According to RPBE//r2SCAN+rVV10, the reaction SiMe3* → SiMe2* + Me* (further dissociation; following SiMe3(NMe2) → SiMe3* + NMe2*; the grafted Si is bonded to one Al of the surface) on Al(111) clean surface (surface cell area 1.10 nm²) (remark: not checked against measurements) has an activation barrier (from the start of the path) of 1.31 eV and a reverse barrier of 1.03 eV.
According to r2SCAN-D4//PBE0-D3(BJ), the gas-phase reaction SbH2(NiPr2) → SbH3 + iPrN=CMe2 (remark: not checked against measurements) has a reaction enthalpy at 298 K of 36.0 kJ/mol.
According to B2GP-PLYP-D3(BJ)//ωB97X-D3(BJ), the formation of the Hf(NH₂)₃⁺/Cl⁻ ion pair in electron collisions with free HfCl(NH₂)₃ molecules (remark: not checked against measurements) has a thermochemical threshold energy at 0 K of 7.81 eV.
At the r2SCAN+rVV10 level, NaCl-type AlN with B substituting 2.08% of the cations (zero stress, one Al₄₇BN₄₈ special quasirandom structure (SQS)) (remark: this method missed its lab check) shows an energy relative to the wurtzite phase of 325.7 meV per formula unit.
According to HSE06, interstitial Al in diamond cubic Si (Fd-3m) (net spin 1 μB at charge +2 and 0 μB at charge +1) has a mass-weighted displacement ΔQ between the charge states (+2/+1) of 0.28 amu^½ Å and a largest displacement of an atom between the charge states (+2/+1) of 0.01 Å.
At the r²SCAN level, Cl at an interstitial site in amorphous In-Ga-Zn oxide (In:Ga:Zn = 5:1:6 at. ratio) (charge -1, as a chloride ion, with Cl bonded to Zn at 2.44 Å, Zn at 2.49 Å, In at 2.63 Å, In at 2.68 Å) (remark: a learned potential made the glass) shows a highest harmonic wavenumber of the defect's atoms, with the host held of 281 cm-1 and a Bader charge of that Cl of -0.67 e.
At the HSE06 level, Mo on Si's site in 4H-SiC (P63mc) (in its lowest form at each charge) (remark: not checked against measurements) shows a lowest principal value of the elastic dipole (positive if it expands the crystal) (charge +2, Fermi level at the valence band top) of 0.3 eV, a middle principal value of the elastic dipole (positive if it expands the crystal) (charge +2, Fermi level at the valence band top) of 10.7 eV and a highest principal value of the elastic dipole (positive if it expands the crystal) (charge +2, Fermi level at the valence band top) of 10.7 eV.
At the r2SCAN+rVV10 level, the 180° domain wall on (31-40) in wurtzite CuI (an IDB* with a kink every 3½ cells, whose step moves those kinks, at -3% biaxial strain across the polar axis) (remark: not checked against measurements) shows a change in polarization across the wall of 58.5 μC/cm².
According to r2SCAN+rVV10, the reaction Si-N + H2O → Si-OH + H-N of one molecule with one Si-N bond in amorphous hydrogenated silicon-rich nitride (SiN:H) with 13 atomic percent hydrogen (simulation cell Si₅₂N₅₆H₁₆) (lowest obtained in a survey of bonds of the same type) (remark: this method missed its lab check on reaction energies; the glass is a bond-switching model; includes a lasting rearrangement of the glass) has a reaction energy (from the free gas and the empty glass, negative if favourable) of -1.29 eV.
According to LAK, O occupying one N site in a stack of orthorhombic-phase Hf₀.₅Zr₀.₅O₂ between (111)-oriented TiN electrodes (6-fold Ti-coordinated site in the electrode, 3.5 Å from interface 1, 6.3×10¹³ cm⁻²) (remark: one site in one model; the oxide holds a little charge at the Fermi level; only its sign was checked against measurements) has a shift of the electron barrier (positive if the effective work function rises) of 0.00 eV.
At the HSE06 on r2SCAN geometries level, an O atom (neighbours Ga at 1.90 Å (which has 4 O), Zn at 1.96 Å (5 O), In at 2.07 Å (4 O); 2.66 Å from the defect) at an O vacancy (charge 0; the missing O was bonded to 4 In; nearest metals In at 2.0 Å, In at 2.1 Å, In at 2.5 Å, In at 2.5 Å and Ga at 3.5 Å) in low-density a-InGaZnO₄ (ρ = 5.53 g/cm³) (remark: such values missed their lab check; a learned potential made the glass) shows a quadrupole coupling C_Q of ¹⁷O of 4.41 MHz and a field-gradient asymmetry η of 0.53.
At the harmonic transition-state theory on rev-vdW-DF2 level, the reaction tmm* → CH2CCH2* + CH2* on Cu(111) (tmm: trimethylenemethane) (remark: this method missed its lab check on barriers; the saddle has no imaginary mode on a rigid slab) shows a log10 of the forward rate constant in s⁻¹ (200 °C) of -7.5, a log10 of the forward rate constant in s⁻¹ (300 °C) of -3.9, a log10 of the forward rate constant in s⁻¹ (400 °C) of -1.4 and a log10 of the backward rate constant in s⁻¹ (300 °C, per site at unit coverages) of 10.4.